r²SCAN+rVV10 predicts that polar o-Hf0.5Zr0.5O2 co-doped on the cation sublattice with Ba (6.25%) and Nb (12.5%) (σ = 0, single SQS configuration, Hf13Zr13Nb4Ba2O64) (remark: not checked against measurements) has an a-axis lattice constant of 5.289 Å, a lattice constant b of 5.078 Å and a c lattice parameter of 5.087 Å. r²SCAN+rVV10 gives polar orthorhombic (Pca21) HfO2 with Y on 12.5% of the cation sites and Mo on 6.25% of the cation sites (stress-free, one quasi-random Hf26Y4Mo2O64 cell) (remark: not checked against measurements) an a-axis lattice constant of 5.275 Å, a lattice constant b of 5.055 Å and a c lattice parameter of 5.076 Å.